First-principles data

crystal, symmetry, theory, formation energy per atom [eV/atom]
Ga3Al5O12, Cm, DFT (r2SCAN), -2.84
ilmenite KSbO3, -, PBE0, -1.64
Th3SnO7, P4/nmm, DFT (r2SCAN), -3.66
MgZrS3, C2/m, r2SCAN+rVV10, -1.71
Rb2Na, P63/mmc, r2SCAN+rVV10, 0.06
Li2Hf4Sb4ON, P2/m, DFT (r2SCAN), -0.95
YPaAs2, I41/amd, DFT (r2SCAN), -1.49
Mg4SnGe11Se24, P312, DFT (r2SCAN), -0.50
Sc3B5Sb, P-3m1, DFT (r2SCAN), -0.80
CaCuN, P42/mmc, DFT (r2SCAN), -0.66
Ge17Se2, P21/m, r2SCAN+rVV10, -0.03
Gd2GaHf3N3, C2/m, DFT (r2SCAN), -1.44